Simulation summary

Compound; Symmetry; System; Method; Result
NaGaTe2 (101); I4/mcm; 15.5 Å film; HSE06@PBE; computed smallest direct gap 1.395 eV
K2GeAs2; C2/c; Se_As defect, 1 in 12; DFT-PBE; "lattice constant a 9.736 Å; lattice constant b 13.50 Å; lattice constant c 6.667 Å; mean distance from the doped site to its 2 nearest neighbours 2.709 Å; change in volume per atom 0.248 %"
Sb2Te3 (100); Immm; 8.6 Å film; DFT-PBEsol; "mean distance to the nearest neighbour 2.915 Å; distance between the film's outermost nuclei 7.257 Å; shortest distance between two atoms 2.783 Å"
HfGe2 (001); Cmcm; 9.4 Å film; DFT-PBEsol; surface energy 1.37 J/m2